Computed values

alpha-Al2O3 (R-3c), interstitial O, charge -1, spin 1/2, about C2 symmetry, nucleus: Al with 6 O at 1.84 to 2.06 Å, 1.84 Å from the atom with the most spin, mean of 2 alike
functional: hybrid DFT (HSE06)
remark: this charge is never the stable one; the isotropic part lacks core polarization
isotropic ²⁷Al hyperfine coupling a: -12.8 MHz
axial ²⁷Al hyperfine coupling b (A∥ = a + 2b): 0.76 MHz

wurtzite AlN (P6_3mc), Al_N defect, charge 0, spin 1, about C3v symmetry, nucleus: Al with 4 Al at 2.29 to 2.33 Å, part of the defect and with the most spin
functional: PBEsol on HSE06 geometries
remark: the isotropic part lacks core polarization
isotropic ²⁷Al hyperfine coupling a: 18.0 MHz
axial ²⁷Al hyperfine coupling b (A∥ = a + 2b): -29.0 MHz